We ran GGA-PBEsol on AlSb (aluminum antimonide) (space group F-43m, no. 216) (+1.2% biaxial strain in the (111) plane) (remark: doubtful) and found that its mean electronic dielectric constant ε∞ is 12.23 and its zero-frequency electronic refractive index (directional average) is 3.497. In the lab, unstrained AlSb (cubic, F-43m) shows a refractive index of 3.2 (at 5000 nm). In the lab, unstrained AlSb (zincblende, F-43m) shows an electronic permittivity of 9.88 (300 K).
When CaIn2Si2 (calcium indium silicide) (space group P4mm, no. 99) (+2% biaxial strain in the (001) plane) is calculated with AM05, the average DOS within approximately ±0.2 eV of the Fermi level is 0.206 states/eV per atom, the energy relative to the unstrained structure is 6.561 meV atom⁻¹ and the mean in-plane stress σ∥ (positive = tensile) is 1.739 GPa.
When InB4P5 (space group Cm, no. 8) is calculated with PET-OMAD-S (machine-learned potential), the compression modulus is 133 GPa.
We ran MACE-MPA-0 (machine-learned potential) on Zn4SeTe3 (space group P-4m2, no. 115) and found that its compression modulus is 48 GPa.
We ran HSE06 on a sheet of Hf2SnS5Se and found that its calculated smallest valence-to-conduction band gap at the same k-point is 2.117 eV.
We ran HSE06@PBE on CsRbGe2Cl6 (space group P4/mmm) and found that its calculated band gap is 1.2 eV.
We ran GGA-PBE on Fe6CdSb4 (space group P-6m2) and found that its magnetization M is 1.2 μB/atom.
We ran PBE0@PBE on HfZrSnSe6 (hafnium zirconium tin selenide) (space group P3m1, no. 156) (-1% biaxial strain in the (0001) plane) and found that its calculated band gap is 1.6 eV.
We ran SevenNet-l3i5 (machine-learned potential) on SnSiO4 (space group Cmmm, no. 65) and found that its cell volume per atom is 10 A^3/atom.
When VWO5 (space group Pmn21) (-1.2% biaxial strain in the (001) plane) is calculated with r²SCAN, the d_max from W to its first coordination shell is 2.100 Å and the εzz (z normal to the (001) plane) is 0.893 %.
We ran r²SCAN on the Pd-Al-Bi compound Pd6AlBi (space group P4/mmm, no. 123) (-0.5% uniaxial strain along [001]) (remark: doubtful) and found that its average DOS within approximately ±0.2 eV of the Fermi level is 0.270 states/eV per atom.
When MgGeO3 (space group R32) (on the lattice of MgSnO3) is calculated with MACE-MPA-0+D3(BJ) (machine-learned potential), the lowest q = 0 optical phonon frequency ν_opt (minus sign if imaginary) is 141.3 cm-1.